Calculations on the reaction Hf* + F* + HNMe2(g) → Hf(NMe2)* + HF(g) at a top Hf atom (originally bonded to 5 F and 1 O) on a-HfO<sub>2</sub> surface, F surface density 6.7 nm⁻² (surface area of 1.19 nm² per cell) with HSE06-D3(BJ)//r²SCAN+rVV10 (remark: not checked against measurements; one patch of a glass that a learned potential made; the surface is metastable, as it has a lower form) yield a reaction energy of the ligand's uptake of 0.65 eV.

Calculations on the reaction AlI2* + F* + HI(g) → AlI3* + HF(g) at a top Al atom (originally bonded to 3 F and 3 O) on (0001) surface of fluorinated α-Al<sub>2</sub>O<sub>3</sub>, 10.2 F atoms/nm² (1.37 nm² cell of a rebuilt version of the surface) with rev-vdW-DF2//r²SCAN+rVV10 (remark: not checked against measurements; a state may be metastable; the starting site has a lower form; the surface has many rebuilt forms, and lower ones may exist) yield a reaction energy of the ligand's uptake of 1.40 eV.